DFT results

Au₂BrI [P4₂cm], ultrathin sheet, 4 layers | HSE06+D3(BJ) | theoretical E_g (direct): 1.350 eV
CsMgInAs₂(010) surface [C2/m], 8.8 Å film | N12-SX | theoretical E_g (direct): 1.208 eV
SrAuAg₂ [R3m], Pd_Ag center (10-fold site), 1 in 16 | PBEsol | density of states N(E) averaged over approximately E_F ± 0.4 eV: 0.348 states/eV per atom
Ir₃Rh [P4/mmm], V_Ir⁰ center (next to 8 Ir and 4 Rh), 32-atom cell | PBEsol | density of states N(E) averaged over approximately E_F ± 0.4 eV: 1.023 states/eV per atom
SrMgCl₄ [Cmmm] | TPSSh | theoretical bandgap energy: 5.50 eV
In₇P₄AsSb₂ [Cm] | r2SCAN | a-axis length: 18.80 Å | b-axis lattice constant: 4.326 Å | c-axis length: 10.59 Å
Sc3BiTe2 [Immm] | vdW-DF3-opt2 | mean atomic volume: 25.5 Å³ per atom
CaLa₃In₁₂ [P4/mmm], In_La⁰ center (site 2 of 2), 32-atom cell, from the pure elements | PET-OMAD-S (machine-learned potential) | E_form: 2.11 eV